Simulation summary

RPA@PBEsol predicts that VNi<sub>2</sub>Pd (No. 123) (remark: doubtful: it includes the strain energy of another functional's geometry) has an energy of mixing from VPd3 and VNi3 in the Pm-3m structure of 69.82 meV/atom.